First-principles data

r²SCAN run on Pt2CoNiAl6 [Pm] finished: shortest distance from Pt to its first shell of neighbours = 2.452 Å, longest distance from Pt to its first shell of neighbours = 2.907 Å